| Compound | Symmetry | System | Theory | Remark | Result |
|---|---|---|---|---|---|
| single interstitial Ni atom in a-La<sub>2</sub>Si<sub>2</sub>O<sub>7</sub> | - | charge +2, Fermi level at mid-gap, mean over cells' lowest sites | DD-PBE0 on r2SCAN geometries | not checked against measurements; a learned potential made the glass; the glass settled further in some cells | solution energy relative to an isolated Ni atom -3.22 eV |
| NbB<sub>2</sub> | P6/mmm, No. 191 | point defect Sn<sub>B</sub> | PBEsol on r2SCAN geometries | not checked against measurements | solution energy of Sn relative to bulk Sn and bulk B 8.44 eV |
| ZrSi<sub>2</sub> | Cmcm, No. 63 | point defect Ga<sub>Zr</sub> | r2SCAN | not checked against measurements | solution energy of Ga relative to bulk Ga and bulk Zr 4.57 eV |
| MoN | Pnma, No. 62 | B bound to the N vacancy, B next to 6 Mo, including the vacancy's formation, B taken from α-rhombohedral B, removed N referred to the pure element | PBEsol on rescaled r2SCAN geometries | not checked against measurements; the defect's cell may have distorted, which slightly raises its energy | solution energy without ZPE correction 1.41 eV |
| IrSi | Pnma, No. 62 | point defect Li<sub>Ir</sub> | r2SCAN | not checked against measurements | solution energy of Li relative to bulk Li and bulk Ir 0.49 eV |
| single interstitial Co atom in a-MgSiO<sub>3</sub> | - | charge +3, Fermi level at mid-gap, mean over cells' lowest sites | DD-PBE0 on r2SCAN geometries | not checked against measurements; a learned potential made the glass | solution energy relative to an isolated Co atom -0.98 eV |
| added Zr atom in a-SiN:H (H content 20 at.%) | - | charge +2, Fermi level at mid-gap, mean over cells' lowest sites | HSE06 on r2SCAN geometries | not checked against measurements; the glass is a bond-switching model | solution energy relative to an isolated Zr atom -5.61 eV |
| single interstitial Pt atom in a-Si<sub>3</sub>N<sub>4</sub> | - | charge -1, Fermi level at mid-gap, mean over cells' lowest sites | HSE06 on r2SCAN geometries | not checked against measurements; a learned potential made the glass; the guest binds to a flaw of the glass in some cells; charge or spin leaves the guest in some cells; the glass settled further in some cells | solution energy relative to an isolated Pt atom -2.88 eV |
| Ti2CN | I41/amd | Ga on C's site, an ordered alloy | r2SCAN | not checked against measurements | solution energy of Ga relative to bulk Ga and diamond 5.27 eV |
| Ni2Si | Pnma | Mo on Si's site, rich limits set by the pure elements or spontaneous vacancies, ignoring other compounds | optB86b-vdW on r2SCAN geometries | not checked against measurements | defect formation energy of dissolved Mo, Ni-rich chemical potentials, bulk Mo reference 1.12 eV; defect formation energy of dissolved Mo, Si-rich chemical potentials, bulk Mo reference 2.73 eV |
| NiSi<sub>2</sub> | Fm-3m, No. 225 | point defect Ta<sub>i</sub> | optB86b-vdW on r2SCAN geometries | not checked against measurements | heat of solution of Ta from bulk tantalum 0.42 eV |
| Ta | Im-3m, No. 229 | point defect Ca<sub>Ta</sub> | PBEsol on r2SCAN geometries | not checked against measurements; may not be converged with the cell's size | heat of solution of Ca from bulk calcium 3.15 eV |
| H<sub>12</sub>Si<sub>108</sub> model of a-Si:H with 10% H | - | one Kr atom, at one cell's lowest site, centred 2.83 Å from the nearest atom of the undisturbed glass, closest contact Kr to Si 3.01 Å | r2SCAN+rVV10 | not checked against measurements; a learned potential made the glass | E<sub>sol</sub> (vs. free gas, < 0 if bound) 0.88 eV; ΔZPE of dissolution 0.02 eV |
| NbSi<sub>2</sub> | P6<sub>2</sub>22, No. 180 | point defect Ta<sub>Nb</sub> | optB86b-vdW on r2SCAN geometries | not checked against measurements | solution energy of Ta relative to bulk Ta and bulk Nb 0.22 eV |
| an extra Ir atom in porous organosilicate glass (SiCOH) with two methyl groups to three Si | - | charge +2, Fermi level at mid-gap, mean over cells' lowest sites | HSE06 on r2SCAN geometries | not checked against measurements; the glass is a bond-switching model | solution energy relative to an isolated Ir atom 0.85 eV |
| MoP | P-6m2 | Mn on P's site | optB86b-vdW on r2SCAN geometries | not checked against measurements | solution energy of Mn relative to bulk Mn and bulk P 3.23 eV |